Computed values

a Pca2_1 HfO$_2$ (001) slab in vacuum (6 cation layers) (polar axis ∥ c, 1 (O → NH)/26 Å² on each face, +/− faces defined by as-cut P) was studied in HSE06 on r²SCAN+rVV10 geometries (remark: not checked against measurements), where its parent bulk phase energy with the monoclinic (P21/c) bulk set to zero equals 72.4 meV per cation.
Within one-shot HSE06 on r²SCAN+rVV10 orbitals and geometries, a Pca2_1 ZrO$_2$ (011) slab in vacuum (8 cation layers) (uncapped film with its in-plane lattice relaxed, polar direction c, areas of the unrelaxed cut, sides named by that cut's polarization) (remark: not checked against measurements) is found to have a parent bulk phase energy with the monoclinic (P21/c) bulk set to zero of 62.4 meV per cation.
Within PBEsol on r²SCAN+rVV10 geometries, a free-standing (110) slab of tetragonal (P42/nmc) Hf$_{0.5}$Zr$_{0.5}$O$_2$ with 6 cation layers (Miller indices referred to a 3.6 × 3.6 × 5.2 Å cell, alternating Hf and Zr planes, 1 O replaced by NH per 26 Å² cell on each surface) (remark: not checked against measurements) is found to have a parent bulk phase energy with the monoclinic (P21/c) bulk set to zero of 106.6 meV per cation.